Calculated properties

(2×1)-reconstructed Si(100) surface with one Si–NH2 and one Si–H per dimer, all Si–NH2 on the same side of the row, F atom (in CHF2; bonded to C; accepting an H bond from N; one of 2 alike) of reacted CF2 (turned into CHF2 (with H from the slab, on N)), surface coverage 0.85 nm⁻² by r2SCAN ΔSCF on r2SCAN+rVV10 geometries (remark: other products may be lower) => F 1s binding energy (referenced to the vacuum level of the adsorbate-free surface, calibrated to one measured line) 691.04 eV
monoclinic HfO2 [P21/c], Ta on Hf's site next to interstitial H, net spin 0 μB at charge +2 and 1 μB at charge +1, in a metastable form at charge +1 by HSE (remark: one charge is never the lowest (negative U); the pair isn't bound at some charges; such values missed their lab check) => relaxation energy in charge state +2, from the equilibrium geometry of charge state +1 0.90 eV, Huang–Rhys factor in charge state +2, starting from the geometry of charge state +1 14, effective phonon energy ħΩ in charge state +2, along the +2/+1 configuration coordinate 56 meV, relaxation energy in charge state +1, from the equilibrium geometry of charge state +2 0.85 eV, Huang–Rhys factor in charge state +1, starting from the geometry of charge state +2 14, effective phonon energy ħΩ in charge state +1, along the +2/+1 configuration coordinate 54 meV
HfZrO4 [Pc], Ta on Hf's site, net spin 2 μB at charge -1 and 1 μB at charge -2 by r²SCAN (remark: one charge is never the lowest (negative U); the host also self-traps holes; such values missed their lab check) => FWHM at 0 K of the luminescence from hole capture by a centre of charge -2 0.44 eV
layered hexagonal AlN co-doped with 8.33 cat% Ca and 8.33 cat% Ti, held flat, on a wurtzite-phase (0001) template at -2% epitaxial strain, single quasirandom Al40Ca4Ti4N48 supercell by DFT-LDA (remark: the same calculation in HSE06 missed its lab check) => theoretical band gap (counting any defect levels) 1.1 eV